First-principles data

cubic NbNi2 (Fd-3m, #227) by PBEsol → DOS near EF (about ±0.4 eV) 1.426 states/eV per atom
monoclinic La2Mn2CGe2 (C2/m, #12), (010) surface plane, 6.1 Å film by HISS → net magnetization 1.1 μ_B/atom